With rev-vdW-DF2 with HSE06 band edges, we obtain for the point defect Sb_Ta in ferroelectric TaLiO3 (space group R3c) (with the pure elements as reservoirs) (remark: not checked against measurements) an E_form (EF at midgap) of 5.54 eV and a defect charge state q (EF at midgap) of 0.00 e.
Calculations on the gas-phase reaction W(CF3)F5 → WF5 + CF3 with PBE0-D3(BJ) yield a bond dissociation energy at 298 K (as an enthalpy) of 160.7 kJ/mol and an entropy of reaction at 298 K and 1 bar of 202 J/(mol K).